With PET-OMat-S (machine-learned potential), we obtain for Pt4GeS5 (R-3m, No. 166) a frequency of the lowest Γ-point optical mode (negative values denote imaginary frequencies) of -111.1 cm-1.